Computed values

Cl/RhAl(110), CsCl-type substrate, one adsorbed Cl atom per cell, 100 Å² surface cell by r²SCAN + Boltzmann transport (remark: this method missed its lab check on pure metals; a wider cell would probably scatter more) -> diffuseness 1 - p of electron scattering (share of drift momentum lost, 0 if specular) 0.204, added resistivity times thickness per surface of a thick film (averaged over current directions) 5.78 μΩ cm nm, added resistivity times thickness per surface of a thick film (current along [001]) 5.53 μΩ cm nm, added resistivity times thickness per surface of a thick film (current along [1-10]) 6.09 μΩ cm nm, diffuse-scattering cross-section per defect 10.2 Å², rise in resistivity times thickness over the clean surface's, scaled to one defect per nm² 2.89 μΩ cm nm
4H-carborundum (P6_3mc), Ca_{i} diffusion, path: the lowest for long-range travel within one plane, charge +2 by GGA-PBEsol (remark: not checked against measurements) -> migration barrier 2.63 eV
the reaction Al(CH3CH(CH2)CH3)3F* + TiF3* → Al(CH3CH(CH2)CH3)2F* + Ti(CH3CH(CH2)CH3)F3* on Al-terminated Al3Ti(110) by harmonic transition-state theory on optB88-vdW//rev-vdW-DF2 (remark: the same calculation in rev-vdW-DF2 missed its lab check on barriers; the barrier may be too low, as DFT didn't follow the whole path) -> log10 of the forward rate constant in s⁻¹ (200 °C, per site at unit coverages) 7.5, log10 of the forward rate constant in s⁻¹ (300 °C, per site at unit coverages) 8.4, log10 of the forward rate constant in s⁻¹ (400 °C, per site at unit coverages) 9.0, log10 of the backward rate constant in s⁻¹ (300 °C, per site at unit coverages) 3.8
2-atom Cu cluster on bare NiSi(010), in the setting Pnma, whose b is the shortest axis, lowest form found, including any reaction with the surface by r²SCAN+rVV10 (remark: may include a change of the surface itself; it reacts with the surface, and a lower structure may well be missing; the thin slab distorts; the surface is metastable, as it has a lower form) -> shortest Cu-Cu distance within the cluster 2.75 Å, shortest distance to a surface Si atom 2.27 Å, net Bader charge on the cluster -0.07 e, net Hirshfeld spin moment on the cluster 0.0 μB, adhesion energy against the free cluster frozen in this shape (positive if bound) 6.97 eV
ordered Hf0.5Zr0.5O2 (P2_1), Mg_{Hf}, an ordered alloy by r²SCAN with HSE06 band edges -> lowest stable charge -2 e
copper (Cu) (Fm-3m), substitutional Mg on the Cu site at the 1/2⟨110⟩ edge dislocation, Burgers vector 1/2⟨110⟩, line along ⟨112⟩, glide plane (111), one defect per 8.7 Å of line by RPBE on PBEsol geometries (remark: the same calculation in r2SCAN missed its lab check) -> binding energy to the dislocation (positive if they attract) 0.28 eV
fluorosilicate glass (SiOF) with 7% F (modelled as Si36F8O68), one N2 molecule, at one cell's bottleneck, in a ring of 11 Si and 11 O atoms, centred 2.09 Å from the nearest atom of the undisturbed glass, closest contact N to O 2.66 Å by r²SCAN+rVV10 (remark: not checked against measurements; the glass is a bond-switching model) -> barrier to permeation (highest point of the easiest path through the glass, relative to the free gas) 0.52 eV, barrier to diffusion (highest point of the easiest path through the glass, relative to the lowest site) 0.78 eV, zero-point correction to the barrier to permeation 0.04 eV
CuAl2 (I4/mcm), B migration by the interstitial mechanism, in the fastest direction, along [001], under 1 bar each of B2H6 and H2, as if the solution stayed dilute and no compound formed by r²SCAN+rVV10 + harmonic transition-state theory on rescaled r²SCAN geometries and vibrations (remark: not checked against measurements; beyond the dilute limit, so only a formal value) -> log10 of the permeability in atoms/(m s) (400 °C) 18.1, log10 of the permeability in atoms/(m s) (800 °C) 21.7
hydrogenated a-C containing 36 atom % H (C96H54 supercell), one Ar atom, at one cell's bottleneck, in a ring of 27 C atoms, centred 1.47 Å from the nearest atom of the undisturbed glass, closest contact Ar to H 2.23 Å, at the transition state by r²SCAN+rVV10 (remark: the glass is a bond-switching model) -> harmonic wavenumber of the guest with the glass held still (highest mode) 270 cm-1, harmonic wavenumber of the guest with the glass held still (2nd highest mode) 180 cm-1
gas-phase reaction TiCp2Cl2 + SiH4 → TiCp2HCl + SiH3Cl by CCSD(T)//PBE0-D3(BJ) (remark: not checked against measurements) -> activation enthalpy at 298 K (one step, from separated reactants) 120.8 kJ/mol
the reaction SiH3CH3* → SiH2CH3* + H* on Si-terminated MnP-type RhSi(011) (axes b < a < c) by RPBE//rev-vdW-DF2 (remark: the reactant is unbound in this method, so this means little) -> activation barrier from the adsorbed reactant 0.03 eV
gas-phase abstraction Ir(EtCp)(chd) + OH → Ir(cyclo[C(CHCH3)CHCHCHCH])(chd) + H2O, chd: 1,3-cyclohexadiene by transition-state theory with Eckart tunneling on ωB97M-V//ωB97X-D3(BJ) (remark: not checked against measurements; overstated, as the saddle lies below the reactants) -> log10 of the rate constant in cm³ molecule⁻¹ s⁻¹ (100 °C, high-pressure limit) -11.9, log10 of the rate constant in cm³ molecule⁻¹ s⁻¹ (200 °C, high-pressure limit) -12.2, log10 of the rate constant in cm³ molecule⁻¹ s⁻¹ (300 °C, high-pressure limit) -12.3, log10 of the rate constant in cm³ molecule⁻¹ s⁻¹ (400 °C, high-pressure limit) -12.4
bare Ru(0001), surface Ru atom (bonded to H and 9 Ru; level with the adsorbate-free surface's top heavy atom; one of 2 alike) beside the adsorbed product of the step Me* → CH2* + H* (earlier: Me is adsorbed alone), coverage 0.99 per nm² by r²SCAN ΔSCF on r²SCAN+rVV10 geometries (remark: the product may have lower forms) -> core-level Ru 3d5/2 binding energy (from the Fermi level, calibrated to one measured line) 279.70 eV, core-level Ru 3d5/2 binding-energy shift (relative to the substrate's own line) -0.29 eV, initial-state part of the Ru 3d5/2 shift (relative to the substrate's own line) -0.23 eV, final-state (screening) part of the Ru 3d5/2 shift (relative to the substrate's own line) -0.06 eV
aqueous cleavage of the Ge-O bond of GeH2(GeH3)-OH (a cluster model of germanium) by F⁻, 3 further explicit waters, etchant at 1 mol/L, associative path by ωB97M-V/SMD//B3LYP-D4 (remark: this method missed its lab check) -> Gibbs energy of the reactant complex relative to the separated reactants (25 °C) 28.7 kJ/mol, Gibbs energy of the intermediate relative to the separated reactants (adduct, 25 °C) 46.0 kJ/mol, Gibbs energy of the product complex relative to the separated reactants (25 °C) 34.7 kJ/mol
β-trisilicon tetranitride, nearest-neighbor C_{N}–Ti_{Si} pair, charge -1, on the N site with 3 Si at 1.73 to 1.74 Å, atom: Ti with 1 C at 1.86 Å and 3 N at 1.91 Å, part of the defect by r²SCAN ΔSCF (remark: such values missed their lab check, which had only other elements) -> core-level Ti 2p binding-energy shift (relative to Ti on Si's site at charge 0) -1.75 eV, initial-state part of the Ti 2p shift (relative to Ti on Si's site at charge 0) -1.70 eV, final-state (screening) part of the Ti 2p shift (relative to Ti on Si's site at charge 0) -0.05 eV
LaAlO3 crystallized in a perovskite lattice, (001) film at +3% biaxial strain, space group Imma, pseudocubic axes a ≤ b by LDA (remark: the same calculation in r2SCAN+rVV10 missed its lab check; r2SCAN+rVV10 missed a lab check of how strain shifts anatase's soft mode) -> soft-mode frequency along a 142 cm-1, soft-mode frequency along b 142 cm-1, soft-mode frequency along c 173 cm-1, soft-mode share of the ionic permittivity along a 0.50, soft-mode share of the ionic permittivity along b 0.51, soft-mode share of the ionic permittivity along c 0.79
wurtzite GaN co-doped with Zn (12.5% of cation sites) and Si (12.5% of cation sites), stress-free, one quasi-random Ga36Zn6Si6N48 cell by GGA-PBEsol (remark: the same calculation in r2SCAN+rVV10 missed its lab check) -> optical permittivity perpendicular to c 5.85, optical permittivity along c 6.07
gas-phase dissociation SnMe3(NC4H8) → SnMe3 + NC4H8, ligand: pyrrolidino by ωB97M-V//ωB97X-D3(BJ) (remark: not checked against measurements) -> bond dissociation energy at 0 K 2.69 eV
gas-phase dissociative electron attachment e⁻ + AlMe2(OiPr) → AlMe2⁻ + OiPr by ωB97M-V//ωB97X-D3(BJ) (remark: not checked against measurements) -> thermochemical threshold energy at 0 K 4.21 eV
scandium trialuminide (Al3Sc) (Pm-3m), free-standing [100] NW (diameter 2.16 nm), 88 atoms per repeat, as Al66Sc22, 300 K, current along the wire, by projection on atomic spheres by r²SCAN (remark: the k-mesh may miscount a channel) -> share of the ballistic conductance (on the undercoordinated atoms) 47.0 %
gaseous RhCp(CO)(N2)⁺, doublet, cation of: carbonyl(cyclopentadienyl)(dinitrogen)rhodium by ωB97X-D3(BJ) -> shortest Rh-C distance (center to ligand) 1.963 Å, longest Rh-C distance (center to ligand) 2.241 Å, Rh-N distance (center to ligand) 2.090 Å, C-Rh-Cp angle 129 degrees, C-Rh-N angle 97 degrees, Cp-Rh-N angle 132 degrees
gaseous Mo(NtBu)2(NH2)2⁺, doublet, cation of: diamidobis(tert-butylimido)molybdenum by ωB97X-D3(BJ) -> shortest Mo-N distance (center to ligand) 1.750 Å, longest Mo-N distance (center to ligand) 1.920 Å, smallest N-Mo-N angle 100 degrees, largest N-Mo-N angle 116 degrees
zinc-blende AlAs (F-43m), F on As's site, charge +2, F relaxed off the site, no free-carrier scattering by HSE06 (partly with r²SCAN force constants) + T-matrix and Boltzmann transport (remark: the same calculation in r2SCAN missed its lab check on dopants that give free carriers; the defect's scattering is probably a little low) -> lattice thermal conductivity at 300 K (1e17 defects/cm³) 99.5 W/(m K), lattice thermal conductivity at 300 K (1e18 defects/cm³) 94.4 W/(m K), lattice thermal conductivity at 300 K (1e19 defects/cm³) 66.5 W/(m K), lattice thermal conductivity at 300 K (1e20 defects/cm³) 25.9 W/(m K), lattice thermal conductivity at 300 K (1e21 defects/cm³) 8.43 W/(m K)
the reactant complex of the gas-phase protolysis NbF5 + CH3OH → Nb(CH3O)F4 + HF, singlet by PBE0-D3(BJ)//ωB97X-D3(BJ) (remark: not checked against measurements) -> enthalpy at 298 K relative to the separated reactants -85.6 kJ/mol